Computed values

## Al5Ir4W [P4/mmm, #123]
MACE-MPA-0 (machine-learned potential) results
formation energy: -0.74 eV/atom

## MgCd2Hg2Te5 [R3m]
r²SCAN results
lattice constant a: 4.635 Å
lattice constant c: 56.52 Å
density: 6.103 g/cm³
mean distance to the nearest neighbour: 2.829 Å
shortest distance from Te to its first shell of neighbours: 2.806 Å
longest distance from Te to its first shell of neighbours: 2.855 Å

## TiV3O6 [R3]
HSE results
largest spin moment on one atom: 2.114 μB

## GeSi11C2 [R3m, #160], -0.8% axial strain in the [0001] direction
r2SCAN+rVV10 results
density of states within about 0.4 eV of the Fermi level: 0.079 states/eV per atom
energy relative to the unstrained cell: 0.822 meV/atom
uniaxial stress, positive in tension: -1.952 GPa